DFT results

[r2SCAN+rVV10] CO2 adsorbed on α-cristobalite SiO2(101) with 2.4 OSiMe3 and 2.4 OH per nm², coverage 0.61 per nm², intact (remark: one of several forms of this termination; at best metastable, as a reacted form is lower in r2SCAN+rVV10): shortest hydrogen bond (O-H···O, from the surface's H to the acceptor) = 2.08 Å, largest change in C-O bond length on adsorption = 0.001 Å